DFT results

1. Au3K3Sb2 (R-3m, #166): HSE06 calculated bandgap 1.5 eV
2. ThTe (P63/mmc, #194): r2SCAN calculated bandgap 0.0 eV
3. CrAsO4 (P21/c, #14): r²SCAN+U calculated bandgap 2.3 eV
4. Ca2YTaO6 (R-3): HSE06 calculated bandgap 5.7 eV
5. PbGeF6 (R-3): HSE06 calculated bandgap 6.8 eV
6. La3Cs3Sb4 (I-43d, #220): HSE06 calculated bandgap 1.2 eV
7. NbCuCl6 (R3, #146): r²SCAN+rVV10 calculated bandgap 0.9 eV
8. FeNiRb2O4 (P2221, #17): r²SCAN+U calculated bandgap 1.9 eV